DFT results

* Rb2Cd2F4BrCl (space group I4mm): HSE (remark: doubtful: it includes the strain energy of another functional's geometry) energy of mixing from RbCdF2Cl and RbCdF2Br in the P4mm structure 1.925 meV/atom